Computed values

## orthorhombic chromium monoboride
DFT-r2SCAN results
site magnetic moment (max.): 0.60 Bohr magnetons
μ_0M: 0.00 T
magnitude of the spin polarization at the Fermi level: 0.00 %
energy of the lowest non-ferromagnetic order relative to the ferromagnetic state: -8.1 meV per magnetic atom

## V3Ni10Cu5Pb2 (P-4m2)
DFT-r2SCAN results
E_surf for the lowest-energy termination of the most easily formed face: 0.27 J/m^2
work function Φ for the most stable facet and termination: 4.12 eV

## Ba2PtAu2 (Cmcm)
DFT-PBEsol results
rigidity modulus: 16 GPa
tensile modulus: 44 GPa

## LaAlN2 (P4/nmm), (001)-oriented surface
r2SCAN+rVV10 results
surface formation energy: 1.5 J/m^2

## La2TiO5 (P2_1/c), (100)-oriented surface, slab: large
the study of adsorption in HSE06+D4 (starting from r2SCAN's structures) results
ΔE_ads(OH) at the HSE06-D4 level: 1.43 eV

## K2CeO3 (C2/m)
the study of doping limits (r2SCAN, against HSE06's band edges) results
n-type pinning energy below the CBM: -0.05 eV

## CsSr3Ge4 (Pmmn)
DFT-r2SCAN results
ρ: 4.54 g cm⁻³
decomposition energy (negative if stable): 38 meV atom⁻¹
atomization energy per atom: 3.28 eV atom⁻¹
total density of states (TDOS) at E_F: 0.29 per eV per atom

## FeRh2Zn (P4/mmm)
DFT-r2SCAN results
rigidity modulus: 96 GPa
tensile modulus: 250 GPa

## ordered LiGa0.5Al1.5O2N (Pmc2_1)
r2SCAN+rVV10 results
remark: no self-trapped carrier was found
self-trapped hole (STH) binding energy: 0.00 eV

## CaLaNiTaO6 (Pc), (010)-oriented surface, against: GaAs
r2SCAN+U results
remark: about 0.4 eV more on a face of like energy
ionization energy (IE) calculated with a semilocal XC functional: 6.41 eV
semilocal electron affinity χ = E_vac − E_C: 2.35 eV

## Y2HfO5 (C2/c)
DFT-r2SCAN results
calculated smallest direct gap: 4.17 eV

## Hf3Ge (P42/n), (121) surface
DFT-r2SCAN results
surface formation energy: 2.1 J/m^2